## Cu2CdSnS2Se2 (space group C2), biaxial ε∥ = +0.75%, (001) plane
PET-OMAD-S (machine-learned potential) results
atomic volume: 22.4 Å³/atom

## Mg3RhGa2 (space group Immm), -2% uniaxial strain along [100]
DFT-PBEsol results
theoretical E_gap: 0.00 eV

## Au2HfCl2Br4 (space group C2/m)
DD-r2SCANH results
theoretical E_gap: 3.60 eV

## BaInAs (space group P3m1)
DFT-HSE06 results
theoretical Eg^dir: 0.953 eV
directionally averaged hole effective mass (harmonic mean): 0.281 m₀